First-principles data

| crystal | system | method | remark | result |
|---|---|---|---|---|
| HCOO adsorbed on Ru(0001) precovered with 5.9 CH3 per nm² | 1.02 nm² cell | r2SCAN+rVV10//rev-vdW-DF2 | the same calculation in rev-vdW-DF2 missed its lab check on clean surfaces | formation energy (against H2O(g), CH4(g) and H2(g)) 0.61 eV; change in adsorption energy from the clean surface (positive if weaker) -0.12 eV |
| SiH3 adsorbate on Rh(211) precovered with acetylacetonate (acac) at an areal density of 1.7 nm⁻² | 1.78 nm² cell, acac: acetylacetonate | RPBE//rev-vdW-DF2 | the same calculation in rev-vdW-DF2 missed its lab check on clean surfaces; an adsorbed state may be short-lived | formation energy (against SiH4(g) and H2(g)) -1.15 eV |
| H(ads) on Mo(321) with an existing N(CH3)2 coverage of 3.6 nm⁻² | simulation cell of 1.11 nm² in the surface plane | r2SCAN+rVV10//rev-vdW-DF2 | the same calculation in rev-vdW-DF2 missed its lab check on clean surfaces | formation energy (against H2(g)) -0.97 eV; change in adsorption energy from the clean surface (positive if weaker) -0.08 eV |